Formula  Space group  System  Functional  Remark  Result
monoclinic HfO2  P21/c, #14  Ca_{Hf}-S_{O}, charge -1, spin 1/2, on the O site with 3 Hf at a mean 2.08 Å, about C1 symmetry, nucleus: Hf with 7 O at 2.05 to 2.25 Å and 1 S at 2.75 Å, 2.75 Å from the atom with the most spin  HSE  this charge is never the stable one  Voronoi atomic spin population ρ -0.007 electrons; d-projected spin magnetization within the atom's PAW sphere -0.006 electrons
4H-SiC  -  Al_{Si}-Cl_{C}, 4H polytype, charge -1, spin 1/2, on the hexagonal site of C and the quasi-cubic site of Si, about C1 symmetry, nucleus: C with 4 Si at 1.84 to 1.90 Å, 1.84 Å from the atom with the most spin  r2SCAN on HSE06 geometries  -  Voronoi atomic spin population ρ 0.030 electrons
diamond cubic Si  Fd-3m, #227  N_{Si}-Se_{Si}, charge 0, spin 1/2, about C3v symmetry, nucleus: Si with 3 Si at 2.33 to 2.35 Å and 1 Se at 2.42 Å, with the most spin, mean of 3 alike  HSE  the cell is far too small for this state; sensitive to the k-mesh  Voronoi atomic spin population ρ 0.061 electrons; l = 0 projected spin population in the atom's PAW sphere 0.002 electrons; integrated p spin density inside the atomic PAW sphere 0.018 electrons; d-projected spin magnetization within the atom's PAW sphere 0.001 electrons